Q: What does SevenNet-0 (machine-learned potential) give for triclinic Ge4S5O3 (P1)?
A: The isotropic shear modulus μ (Hill approximation) is 15.07 GPa, the modulus of elasticity (Hill average) is 36.21 GPa, the maximum zone-centre phonon frequency ω_max of the modelled cell is 750.1 cm-1, the energy of mixing ΔE_mix (reference states: GeO2 and GeS2, both in space group P41212) is 57.29 meV atom⁻¹, the Poisson's ratio (Voigt–Reuss–Hill average) is 0.202 and the isotropic aggregate V_P is 3.544 km/s.

Q: What does r²SCAN give for BaMoO4 (I41/amd)?
A: The isotropic shear modulus μ (Hill approximation) is 12.79 GPa, the modulus of elasticity (Hill average) is 35.70 GPa, the energy per atom referenced to the I41/a structure is 35.33 meV atom⁻¹, the Poisson's ratio (Voigt–Reuss–Hill average) is 0.396 and the isotropic aggregate V_P is 4.146 km/s.

Q: What does PET-OMAD-S+D3(BJ) (machine-learned potential) give for tetragonal InCuBr4 (I-4)?
A: The isotropic shear modulus μ (Hill approximation) is 8.75 GPa, the modulus of elasticity (Hill average) is 22.56 GPa, the elastic stiffness c11 is 23.50 GPa, the elastic stiffness c12 is 14.45 GPa, the elastic stiffness c13 is 14.99 GPa and the elastic stiffness c33 is 24.53 GPa.

Task: estimate the r²SCAN result for chalcopyrite silver aluminum selenide.
Answer: isotropic shear modulus μ (Hill approximation) 17.73 GPa, modulus of elasticity (Hill average) 48.40 GPa, elastic stiffness c11 78.93 GPa, elastic stiffness c12 51.37 GPa, elastic stiffness c13 51.97 GPa and elastic stiffness c33 69.89 GPa

Q: What does PET-OMat-S+D3(BJ) (machine-learned potential) give for orthorhombic ordered KMg0.5Zn0.5AuSe2 (C222)?
A: The isotropic shear modulus μ (Hill approximation) is 6.63 GPa, the modulus of elasticity (Hill average) is 18.28 GPa, the maximum zone-centre phonon frequency ω_max of the modelled cell is 298.2 cm-1, the Poisson's ratio (Voigt–Reuss–Hill average) is 0.379, the isotropic aggregate V_P is 2.459 km/s and the transverse sound velocity v_t of the polycrystalline aggregate is 1.084 km/s.

Q: What does PBEsol give for cubic Ag3CsBr4 (Pm-3m)?
A: The isotropic shear modulus μ (Hill approximation) is 8.81 GPa, the modulus of elasticity (Hill average) is 24.12 GPa, the maximum zone-centre phonon frequency ω_max of the modelled cell is 209.2 cm-1, the Poisson's ratio (Voigt–Reuss–Hill average) is 0.369, the isotropic aggregate V_P is 2.759 km/s and the transverse sound velocity v_t of the polycrystalline aggregate is 1.256 km/s.

Q: What does LDA give for MgPt6Cu (Fm-3m)?
A: The isotropic shear modulus μ (Hill approximation) is 91.43 GPa, the modulus of elasticity (Hill average) is 244.7 GPa, the elastic stiffness c11 is 336.5 GPa, the elastic stiffness c12 is 209.8 GPa, the elastic stiffness c44 is 116.9 GPa and the Poisson's ratio (Voigt–Reuss–Hill average) is 0.338.

Q: What does MACE-MPA-0 (machine-learned potential) give for cubic CuAg7 (Fm-3m)?
A: The isotropic shear modulus μ (Hill approximation) is 27.86 GPa, the modulus of elasticity (Hill average) is 75.49 GPa, the elastic stiffness c11 is 105.8 GPa, the elastic stiffness c12 is 76.93 GPa, the elastic stiffness c44 is 43.22 GPa and the Poisson's ratio (Voigt–Reuss–Hill average) is 0.355.

Q: What does PET-OMat-S (machine-learned potential) give for TaNbW6 (Cmmm)?
A: The isotropic shear modulus μ (Hill approximation) is 104.6 GPa, the modulus of elasticity (Hill average) is 277.3 GPa, the Poisson's ratio (Voigt–Reuss–Hill average) is 0.326, the isotropic aggregate V_P is 4.849 km/s, the transverse sound velocity v_t of the polycrystalline aggregate is 2.466 km/s and the elastic-constant Debye temperature T_D is 322.4 K.

Q: What does PET-MAD-S 1.6 (machine-learned potential) give for trigonal ordered Sn1.25Si0.75Pb (P3m1)?
A: The isotropic shear modulus μ (Hill approximation) is 18.17 GPa, the modulus of elasticity (Hill average) is 47.71 GPa, the elastic stiffness c11 is 67.83 GPa, the elastic stiffness c12 is 31.29 GPa, the elastic stiffness c13 is 26.23 GPa and the elastic stiffness c33 is 78.78 GPa.

Task: estimate the vdW-DF3-opt2 result for trigonal ordered LiBa0.5Ca0.5Bi (P-3m1).
Answer: isotropic shear modulus μ (Hill approximation) 26.19 GPa, modulus of elasticity (Hill average) 61.91 GPa, elastic stiffness c11 72.21 GPa, elastic stiffness c12 13.30 GPa and elastic stiffness c13 16.93 GPa

Q: What does PBEsol give for PbSiS2Se2 (C2)?
A: The isotropic shear modulus μ (Hill approximation) is 8.78 GPa, the modulus of elasticity (Hill average) is 22.02 GPa, the Poisson's ratio (Voigt–Reuss–Hill average) is 0.254, the isotropic aggregate V_P is 2.380 km/s and the transverse sound velocity v_t of the polycrystalline aggregate is 1.367 km/s.